Computed values

With r²SCAN, we obtain for Mg2Ir3Sn in Cmmm a stiffness coefficient c11 of 323 GPa, a stiffness coefficient c12 of 86.2 GPa, a stiffness coefficient c13 of 130 GPa, a stiffness coefficient c22 of 317 GPa, a stiffness coefficient c23 of 131 GPa and a stiffness coefficient c33 of 285 GPa.
Calculations on YBe₁₃ in Fm3̄c with r²SCAN yield a stiffness coefficient c11 of 306 GPa, a stiffness coefficient c12 of 17.3 GPa and a stiffness coefficient c44 of 125 GPa.
With r²SCAN, we obtain for IrPd₃B₂ in C2/m a stiffness coefficient c11 of 278 GPa, a stiffness coefficient c12 of 199 GPa, a stiffness coefficient c13 of 134 GPa, a stiffness coefficient c22 of 224 GPa, a stiffness coefficient c23 of 140 GPa and a stiffness coefficient c33 of 338 GPa.
With r2SCAN+U, we obtain for LaNiO₂(O₂) in P1̄ a stiffness coefficient c44 of 37.9 GPa, a stiffness coefficient c55 of 55.7 GPa, a stiffness coefficient c66 of 61.2 GPa, a stiffness coefficient c14 of -11.9 GPa, a stiffness coefficient c15 of 4.1 GPa and a stiffness coefficient c16 of -8.2 GPa.
With r2SCAN+rVV10, we obtain for C₂₀H₁₂FeN₈Pt in P1̄ a stiffness coefficient c24 of -1.4 GPa, a stiffness coefficient c25 of 5.1 GPa, a stiffness coefficient c26 of -1.2 GPa, a stiffness coefficient c34 of -5.1 GPa, a stiffness coefficient c35 of 4.7 GPa and a stiffness coefficient c36 of -4.2 GPa.
Calculations on Sc₅Ga₂As in Amm2 with r²SCAN yield a stiffness coefficient c11 of 135 GPa, a stiffness coefficient c12 of 40.6 GPa, a stiffness coefficient c13 of 36.0 GPa, a stiffness coefficient c22 of 188 GPa, a stiffness coefficient c23 of 44.6 GPa and a stiffness coefficient c33 of 196 GPa.
With r²SCAN, we obtain for Sr3Pd2Ag4 in C2/m a stiffness coefficient c46 of 2.0 GPa.
Calculations on Sr₂AgZn₂ in C2/m with r²SCAN yield a stiffness coefficient c11 of 43.7 GPa, a stiffness coefficient c12 of 26.0 GPa, a stiffness coefficient c13 of 20.3 GPa, a stiffness coefficient c22 of 53.9 GPa, a stiffness coefficient c23 of 26.4 GPa and a stiffness coefficient c33 of 48.9 GPa.
Calculations on AgCo₂F₁₂ in P1̄ with r2SCAN+U+rVV10 yield a stiffness coefficient c11 of 48.9 GPa, a stiffness coefficient c12 of 15.2 GPa, a stiffness coefficient c13 of 17.6 GPa, a stiffness coefficient c22 of 76.9 GPa, a stiffness coefficient c23 of 18.5 GPa and a stiffness coefficient c33 of 42.8 GPa.
Calculations on FeAlO₃ in Pna2₁ with r2SCAN+U yield a stiffness coefficient c44 of 92.5 GPa, a stiffness coefficient c55 of 75.1 GPa and a stiffness coefficient c66 of 110 GPa.
Calculations on AgCrHfSe4 in Imma with r²SCAN yield a stiffness coefficient c11 of 97.9 GPa, a stiffness coefficient c12 of 44.4 GPa, a stiffness coefficient c13 of 57.7 GPa, a stiffness coefficient c22 of 117 GPa, a stiffness coefficient c23 of 59.1 GPa and a stiffness coefficient c33 of 85.1 GPa.
With r²SCAN, we obtain for Bi₆IrO₁₂ in R3̄ a stiffness coefficient c11 of 108 GPa, a stiffness coefficient c12 of 53.3 GPa, a stiffness coefficient c13 of 47.1 GPa, a stiffness coefficient c33 of 192 GPa, a stiffness coefficient c44 of 25.5 GPa and a stiffness coefficient c14 of 14.8 GPa.